Calculated properties

Ga₂InN₃ (Imm2, #44), +1% (100) biaxial strain by HSE06 hybrid DFT -> calculated band gap 1.75 eV